{"formula": "a free-standing (001) film of 8 cation layers cut from tetragonal (P42/nmc) Hf0.5Zr0.5O2", "case": "indexed on a 3.6 × 3.6 × 5.2 Å cell, Hf and Zr in alternate planes, with 2 × (O replaced by 2 F) on each face per 26 Å² cell", "xc": "r²SCAN+rVV10", "remark": "not checked against measurements; it may have no barrier to the lower form; only metastable", "mean bond length of F bound to 2 cations (at the face with the higher vacuum level) [Å]": 2.10, "mean Bader charge of F bound to 2 cations (at the face with the higher vacuum level) [e]": -0.74, "mean bond length of O bound to 2 cations (at the face with the higher vacuum level) [Å]": 1.93, "mean Bader charge of O bound to 2 cations (at the face with the higher vacuum level) [e]": -1.15}